DFT results

Calculations on the (1 0 0) surface plane of CaPd2Si2 (calcium palladium silicide) (space group I4/mmm, No. 139) (4.2 Å thick) with LDA (remark: doubtful) yield a mean density of states in a window of roughly ±0.2 eV centred on EF of 0.658 states/eV per atom.
With GGA-PBEsol, we obtain for the (0 0 1) surface plane of intermetallic Ru2Ni2Cu (space group C2/m, No. 12) (10.8 Å thick) a mean density of states in a window of roughly ±0.2 eV centred on EF of 1.488 states/eV per atom.
With WC, we obtain for the (0 0 1) surface plane of NiSbSe (space group P213, No. 198) (9.0 Å thick) a mean density of states in a window of roughly ±0.2 eV centred on EF of 0.448 states/eV per atom.
Calculations on a (100)-oriented film of TaMoGe2Si2 (approximately 8 Å thick, indexed in the unit cell of the ordered structure) with WC yield a mean density of states in a window of roughly ±0.2 eV centred on EF of 0.596 states/eV per atom.
With RPBE, we obtain for the (11-20) surface plane of La2AgCuSi2 (lanthanum silver copper silicide) (space group P-6m2, No. 187) (6.4 Å thick) a mean density of states in a window of roughly ±0.2 eV centred on EF of 0.788 states/eV per atom.
With BLYP, we obtain for the (0 0 1) surface plane of wilkmanite (Ni3Se4) (space group C2/m, No. 12) (15.8 Å thick) a mean density of states in a window of roughly ±0.2 eV centred on EF of 0.684 states/eV per atom.
With r²SCAN, we obtain for Ag2Cu2Al (space group R3m) a mean density of states in a window of roughly ±0.2 eV centred on EF of 0.278 states/eV per atom.
Calculations on the (0 1 0) surface plane of GeSiC (space group Imm2, No. 44) (5.1 Å thick) with PBE+D3(BJ) yield a mean density of states in a window of roughly ±0.2 eV centred on EF of 0.482 states/eV per atom.
With PBE+D3, we obtain for the (0 1 0) surface plane of intermetallic Zn2Al3 (space group Immm, No. 71) (7.1 Å thick) a mean density of states in a window of roughly ±0.2 eV centred on EF of 0.468 states/eV per atom.
Calculations on the (0 1 0) surface plane of intermetallic ZnBi (space group Pbca, No. 61) (12.2 Å thick) with WC (remark: doubtful) yield a mean density of states in a window of roughly ±0.2 eV centred on EF of 0.103 states/eV per atom.
With revPBE, we obtain for the (11-20) surface plane of intermetallic PdNiIn3 (space group P3m1, No. 156) (4.4 Å thick) (remark: doubtful) a mean density of states in a window of roughly ±0.2 eV centred on EF of 0.689 states/eV per atom.
Calculations on the (1 0 0) surface plane of intermetallic TaV (space group P21/m, No. 11) (5.5 Å thick) with RPBE yield a mean density of states in a window of roughly ±0.2 eV centred on EF of 1.396 states/eV per atom.
Calculations on the (11-20) surface plane of PtNiSi (platinum nickel silicide) (space group P3m1, No. 156) (5.8 Å thick) with GGA-PBE yield a mean density of states in a window of roughly ±0.2 eV centred on EF of 0.658 states/eV per atom.
Calculations on a (010)-oriented film of IrNiSi2 (iridium nickel silicide) (approximately 12 Å thick, indexed in the unit cell of the ordered structure) with r2SCAN+rVV10 yield a mean density of states in a window of roughly ±0.2 eV centred on EF of 0.309 states/eV per atom.
With r²SCAN, we obtain for Ru2NiSi6 (space group Immm) a mean density of states in a window of roughly ±0.2 eV centred on EF of 0.301 states/eV per atom.
Calculations on VSb2 (vanadium antimonide) (space group I4/mcm, No. 140) with LDA yield a mean density of states in a window of roughly ±0.2 eV centred on EF of 0.850 states/eV per atom.
Calculations on the (1 1 0) surface plane of intermetallic Ta2NbIr (space group Fm-3m, No. 225) (9.0 Å thick) with LDA yield a mean density of states in a window of roughly ±0.2 eV centred on EF of 0.799 states/eV per atom.
With r²SCAN, we obtain for FeB-type YNi (space group Pnma, No. 62) a mean density of states in a window of roughly ±0.2 eV centred on EF of 0.686 states/eV per atom.
Calculations on the (11-20) surface plane of intermetallic La2CoNi (space group R3m, No. 160) (4.0 Å thick) with GGA-PBE (remark: doubtful: the cell's symmetry or starting geometry may have kept it from a lower structure) yield a mean density of states in a window of roughly ±0.2 eV centred on EF of 1.235 states/eV per atom.
With GGA-PBE, we obtain for the (0 1 0) surface plane of TiSi (titanium silicide) (space group Cmmm, No. 65) (10.5 Å thick) a mean density of states in a window of roughly ±0.2 eV centred on EF of 0.719 states/eV per atom.
With LDA, we obtain for the (1 0 0) surface plane of BaCuNiAs2 (barium copper nickel arsenide) (space group I-4m2, No. 119) (8.4 Å thick) a mean density of states in a window of roughly ±0.2 eV centred on EF of 0.743 states/eV per atom.
With GGA-PBEsol, we obtain for the (11-20) surface of NiPt (space group P-6m2) (5.4 Å film) a mean density of states in a window of roughly ±0.2 eV centred on EF of 1.844 states/eV per atom, a spin polarization around the Fermi energy of -61.92 % and a highest spin moment of any atom of 0.854 μB.
With GGA-PBE, we obtain for HfMoN2 (space group P-6m2) a mean density of states in a window of roughly ±0.2 eV centred on EF of 0.425 states/eV per atom and an average Fermi velocity of 4.788 10⁵ m/s.
Calculations on the (1 0 0) surface plane of TaNb3V2C6 (tantalum niobium vanadium carbide) (space group C2/m, No. 12) (4.6 Å thick) with r²SCAN yield a mean density of states in a window of roughly ±0.2 eV centred on EF of 0.627 states/eV per atom.